DFT results

Calculations on the (10-10) surface of In3AlGa2N6 (space group P31m) (10.1 Å film) with r²SCAN (remark: doubtful: it includes the strain energy of another functional's geometry) yield a surface energy per unit area of 1.36 J/m^2.